Task: estimate the HISS result for a Si vacancy close to the interface of a Si₀.₅Ge₀.₅ epilayer pseudomorphically strained to Si(001) (3.4 Å into the Si from interface 1, at a site bonded to 4 Si) (remark: one site in one model; shallow levels aren't counted; the defect moves or rebonds away from this site).
Answer: stable charge with the Fermi level at the VBM of Si0.5Ge0.5 0.00 e and stable charge with the Fermi level at the CBM of Si0.5Ge0.5 -2 e